DFT results

r2SCAN gives interstitial N at the Σ5 (210)[001] symmetric tilt grain boundary in fcc Cu (one N atom per 0.14 nm² of boundary, pulled along its normal at 0 K with the lateral lattice held, 30-site bicrystal 3.6 Å across at its narrowest with boundaries 12 Å apart, strain counted from the clean bicrystal's length, tension positive) a normal stress at 0% strain of -7.6 GPa, a normal stress at 3% strain of -0.7 GPa, a normal stress at 6% strain of 5.0 GPa, a normal stress at 9% strain of 9.5 GPa, a normal stress at 10.5% strain of 11.0 GPa and a normal stress at 11.25% strain of 11.7 GPa.